Within r2SCAN+U, Rb$_{3}$Mn$_{2}$Cl$_{7}$ (I4/mmm) is found to have a theoretical direct band gap of 4.83 eV. LiAsF6 (R-3) was studied in HSE, where its theoretical direct band gap equals 8.46 eV. Within r2SCAN+D4, AlN$_{2}$Cl$_{3}$ (P6$_{3}$mc) is found to have a theoretical direct band gap of 4.14 eV. LiSrBi (P6$_{3}$/mmc) was studied in HSE, where its theoretical direct band gap equals 1.23 eV. Within HSE, TiBAsO$_{6}$ (P$\bar{1}$) is found to have a theoretical direct band gap of 5.24 eV, a theoretical density of 3.87 g/cm³ and a signed distance to the hull of all other phases (positive above) of 42 meV atom⁻¹. KNaPb2Se3 (Cc) was studied in HSE, where its theoretical direct band gap equals 1.96 eV. Within r2SCAN0, Cs$_{2}$BaCaCl$_{6}$ (Fm$\bar{3}$m) is found to have a theoretical direct band gap of 7.40 eV, a theoretical density of 2.97 g/cm³ and a signed distance to the hull of all other phases (positive above) of 50 meV atom⁻¹. Y$_{2}$Bi$_{4}$Se$_{9}$ (C2/m) was studied in HSE, where its theoretical direct band gap equals 2.08 eV. Within HSE, RbGaCr$_{2}$O$_{8}$ (C2/m) is found to have a theoretical direct band gap of 3.92 eV. Within HSE, Rb$_{2}$PtAl$_{2}$S$_{5}$ (Imm2) is found to have a theoretical direct band gap of 3.51 eV. TlAuS2 (Imma) was studied in r²SCAN, where its theoretical direct band gap equals 0.15 eV. Within r2SCAN+D4, C$_{3}$H$_{3}$N$_{3}$Cl$_{4}$ (C2) is found to have a theoretical direct band gap of 3.34 eV. Within r²SCAN, ZnMnTc$_{2}$O$_{6}$ (R3) is found to have a theoretical direct band gap of 1.21 eV. monoclinic holmium(III) oxide was studied in GGA-PBEsol (remark: 4f levels left out), where its theoretical direct band gap equals 4.21 eV. As measured, Ho2O3 (Ia-3) has a band gap of 5.42 eV. Within r2SCAN+U+rVV10, Mn$_{2}$RuBr$_{7}$ (C2/m) is found to have a theoretical direct band gap of 0.28 eV. LiBaP (P63/mmc) was studied in LAK, where its theoretical direct band gap equals 1.60 eV. Tb$_{2}$Se$_{2}$S (Immm) was studied in HSE (remark: 4f levels left out), where its theoretical direct band gap equals 2.27 eV. Within HSE06+D3, LiAgTe2F10 (P-1) is found to have a theoretical direct band gap of 5.62 eV and a theoretical density of 4.42 g/cm³. Within HSE, ZrTi$_{2}$S$_{6}$ (P2$_{1}$/m) is found to have a theoretical direct band gap of 1.13 eV. CsTl2GaF6 (P-1) was studied in HSE, where its theoretical direct band gap equals 5.47 eV, its theoretical density equals 6.20 g/cm³ and its signed distance to the hull of all other phases (positive above) equals 6 meV atom⁻¹. Within HSE, DyO(OH) (P$\bar{4}$2$_{1}$m) (remark: 4f levels left out) is found to have a theoretical direct band gap of 6.78 eV. Within HSE, LiAuS (Cmcm) is found to have a theoretical direct band gap of 2.77 eV. Rb$_{2}$NiBr$_{6}$ (P2/m) was studied in HSE, where its theoretical direct band gap equals 2.79 eV. Within GGA-PBE, Gd$_{9}$O$_{3}$N$_{7}$ (Cm) is found to have a theoretical direct band gap of 0.32 eV. Within HSE, Mg2O(OH)2 (P-3m1) is found to have a theoretical direct band gap of 5.90 eV. Cs$_{2}$LiMnH$_{6}$ (P$\bar{3}$m1) was studied in HSE, where its theoretical direct band gap equals 2.75 eV. Ruddlesden–Popper Cs$_{2}$SnI$_{4}$ was studied in HSE, where its theoretical direct band gap equals 1.17 eV. Within HSE, Cs$_{2}$Sn$_{2}$Se$_{2}$S$_{3}$ (C2/c) is found to have a theoretical direct band gap of 2.16 eV. Within HSE, CsRbO (R3m) is found to have a theoretical direct band gap of 2.43 eV. Nb$_{2}$VS$_{4}$ (Cc) was studied in r2SCAN+rVV10, where its theoretical direct band gap equals 0.20 eV. Bi3O4I (P4/mmm) was studied in r2SCAN+D4, where its theoretical direct band gap equals 2.27 eV. AuNbI$_{6}$ (C2/m) was studied in HSE, where its theoretical direct band gap equals 1.05 eV.